The reaction SiH2Cl2(g) → SiHCl2* + H* (dissociative adsorption; SiHCl2 goes to the C atom and H to the Si atom) at two bonded surface atoms (bare Si and bare C) on otherwise H-saturated 4H-SiC(11$\bar{2}$0) (surface cell area 1.07 nm²) was studied in r²SCAN+rVV10, where its R(Si-C) in the transition-state geometry, new bond equals 2.80 Å, its R(H-Si) in the transition-state geometry, new bond equals 1.77 Å, its R(Si-H) in the transition-state geometry, bond broken equals 1.57 Å and its lower bound on the TS imaginary frequency equals 122 cm⁻¹.